Calculated properties

Formula & Symmetry & Case & Functional & Remark & Result \\
\hline
TaSi2C3 & P3m1 & - & PET-OMat-S (machine-learned potential) & without LO-TO splitting & highest zone-center phonon frequency 806 cm⁻¹ \\
Ag2PdO2 & Immm & +3.6% biaxial strain in the (001) plane, other dimensions held & DFT (PBE) & doubtful & energy relative to the unstrained cell 24.37 meV/atom \\
Ca-Pd compound CaPd5 & No. 191 & - & DFT-LDA & - & computed band gap 0.00 eV \\
Al3As2Bi & P3m1 & - & PBEsol0 & - & computed smallest direct gap 1.004 eV \\
Lu2CuS4 & I4/mmm & - & MACE-MPA-0 (machine-learned potential) & - & volume 19.7 Å³ per atom \\
ScGaO3 (scandium gallium oxide) & No. 148 & - & DFT-LDA & doubtful & mean electron effective mass 1.35 electron masses \\
CoZnO3 (cobalt zinc oxide) & No. 148 & - & MACE-MPA-0 (machine-learned potential) & - & volume 9.7 Å³ per atom \\
HfGe2NbO8 & No. 21 & -2.4% uniaxial strain along [010] & DFT (PBE) & - & density of states within about 0.4 eV of the Fermi level 0.248 states/eV per atom; energy relative to the unstrained cell 2.766 meV/atom; uniaxial stress, positive in tension -2.686 GPa \\